Task: estimate the hybrid DFT (HSE06) result for Cu3MgNi4V16O48 (C2) (remark: the magnetic order is undecided).
Answer: max. atomic moment 1.71 μB, net magnetization 0.13 T and energy of the lowest non-ferromagnetic order relative to the ferromagnetic state 0.0 meV per magnetic atom

Task: estimate the DFT (r2SCAN) result for BiNiO4 (No. 109).
Answer: bulk elastic modulus 151 GPa

Task: estimate the DFT-PBEsol result for the (301) surface of YRhO3 (No. 62) (remark: may be polar).
Answer: surface formation energy 1.81 J/m2

Q: What does the study of a defect in HSE06 (with r2SCAN's lattice and size correction) give for an interstitial F atom in wurtz-stannite Cu2CdSiSe4?
A: The donor ionisation energy EC − ED calculated with HSE06 is 1.38 eV, the HSE06 defect acceptor level above the VBM is 0.24 eV and the distance of the deepest charge transition level from the closer band edge, calculated with HSE06 is 0.24 eV.